First-principles data

In8Ga (I4/mmm); r2SCAN meta-GGA; bare Drude plasma energy: 9.57 eV; lowest of the three principal unscreened plasma energies: 9.41 eV; ħω of the lowest plasmon: 11.28 eV; plasmonic quality factor −ε_1/ε_2 at 633 nm: 2.6; solar absorptance of an opaque sample: 10 %; visible light transmission (VLT) through a 10 nm film: 13 %
Ni₉InGa₂ (P4/mmm); r2SCAN meta-GGA; bare Drude plasma energy: 3.90 eV; lowest of the three principal unscreened plasma energies: 3.56 eV; ħω of the lowest plasmon: 16.51 eV; plasmonic quality factor −ε_1/ε_2 at 633 nm: 0.55; solar absorptance of an opaque sample: 33 %; visible light transmission (VLT) through a 10 nm film: 22 %
La₃YSb₂ (Immm); r²SCAN+rVV10; bare Drude plasma energy: 2.67 eV; lowest of the three principal unscreened plasma energies: 1.92 eV; ħω of the lowest plasmon: 11.86 eV; solar absorptance of an opaque sample: 53 %; visible light transmission (VLT) through a 10 nm film: 38 %; hyperbolic bandwidth: 0.00 eV
SrMgAg₂Au₄ (R-3m); r2SCAN meta-GGA; bare Drude plasma energy: 5.71 eV; lowest of the three principal unscreened plasma energies: 4.41 eV; ħω of the lowest plasmon: 7.22 eV; plasmonic quality factor −ε_1/ε_2 at 633 nm: 1.0; solar absorptance of an opaque sample: 26 %; visible light transmission (VLT) through a 10 nm film: 34 %
TiNbSnC (P6₃mc); r2SCAN meta-GGA; bare Drude plasma energy: 4.74 eV; lowest of the three principal unscreened plasma energies: 3.08 eV; ħω of the lowest plasmon: 17.09 eV; solar absorptance of an opaque sample: 45 %; visible light transmission (VLT) through a 10 nm film: 28 %; hyperbolic bandwidth: 0.00 eV
Pb2P3O10 (Cm); r2SCAN meta-GGA; bare Drude plasma energy: 1.47 eV; lowest of the three principal unscreened plasma energies: 1.12 eV; ħω of the lowest plasmon: 23.75 eV; solar absorptance of an opaque sample: 88 %; visible light transmission (VLT) through a 10 nm film: 90 %; hyperbolic bandwidth: 0.07 eV
Y2Ir4GaSn3 (P-4m2); r2SCAN meta-GGA; bare Drude plasma energy: 3.76 eV; lowest of the three principal unscreened plasma energies: 2.88 eV; ħω of the lowest plasmon: 16.98 eV; solar absorptance of an opaque sample: 44 %; visible light transmission (VLT) through a 10 nm film: 28 %; hyperbolic bandwidth: 0.00 eV
MnIrZnGa (F-43m); r2SCAN meta-GGA; bare Drude plasma energy: 6.20 eV; ħω of the lowest plasmon: 18.87 eV; plasmonic quality factor −ε_1/ε_2 at 633 nm: 0.01; solar absorptance of an opaque sample: 42 %; visible light transmission (VLT) through a 10 nm film: 35 %; average interband ε₂ between 800 and 2500 nm: 15
Ca₂MgGe₂ (P4/mbm); r2SCAN meta-GGA; bare Drude plasma energy: 2.94 eV; lowest of the three principal unscreened plasma energies: 2.85 eV; ħω of the lowest plasmon: 13.22 eV; solar absorptance of an opaque sample: 56 %; visible light transmission (VLT) through a 10 nm film: 38 %; hyperbolic bandwidth: 0.00 eV
Ba₂Pt (P4₂/mnm); r2SCAN meta-GGA; bare Drude plasma energy: 2.03 eV; lowest of the three principal unscreened plasma energies: 1.97 eV; ħω of the lowest plasmon: 6.55 eV; plasmonic quality factor −ε_1/ε_2 at 633 nm: 0.56; solar absorptance of an opaque sample: 54 %; visible light transmission (VLT) through a 10 nm film: 58 %
ScMnCoP₂ (I-4m2); r2SCAN meta-GGA; bare Drude plasma energy: 3.82 eV; lowest of the three principal unscreened plasma energies: 3.35 eV; ħω of the lowest plasmon: 20.46 eV; solar absorptance of an opaque sample: 49 %; visible light transmission (VLT) through a 10 nm film: 32 %; hyperbolic bandwidth: 0.00 eV
Ni₂CuGa (Pmmn); r2SCAN meta-GGA; bare Drude plasma energy: 5.95 eV; lowest of the three principal unscreened plasma energies: 5.07 eV; ħω of the lowest plasmon: 14.61 eV; plasmonic quality factor −ε_1/ε_2 at 633 nm: 0.40; solar absorptance of an opaque sample: 37 %; visible light transmission (VLT) through a 10 nm film: 32 %
Mg₂TaIr₃ (Cmmm); r2SCAN meta-GGA; bare Drude plasma energy: 2.92 eV; lowest of the three principal unscreened plasma energies: 1.97 eV; ħω of the lowest plasmon: 18.74 eV; solar absorptance of an opaque sample: 46 %; visible light transmission (VLT) through a 10 nm film: 25 %; hyperbolic bandwidth: 0.00 eV
Mg₃InGa (P2₁/m); r2SCAN meta-GGA; bare Drude plasma energy: 7.12 eV; lowest of the three principal unscreened plasma energies: 6.73 eV; ħω of the lowest plasmon: 11.95 eV; plasmonic quality factor −ε_1/ε_2 at 633 nm: 1.5; solar absorptance of an opaque sample: 15 %; visible light transmission (VLT) through a 10 nm film: 13 %
CaRh₄Sb₁₂ (Im-3); r2SCAN meta-GGA; bare Drude plasma energy: 1.80 eV; ħω of the lowest plasmon: 16.07 eV; solar absorptance of an opaque sample: 48 %; visible light transmission (VLT) through a 10 nm film: 14 %; average interband ε₂ between 800 and 2500 nm: 15
Sc₅Pt₆Al (Immm); r2SCAN meta-GGA; bare Drude plasma energy: 5.54 eV; lowest of the three principal unscreened plasma energies: 4.99 eV; ħω of the lowest plasmon: 12.28 eV; plasmonic quality factor −ε_1/ε_2 at 633 nm: 1.1; solar absorptance of an opaque sample: 33 %; visible light transmission (VLT) through a 10 nm film: 56 %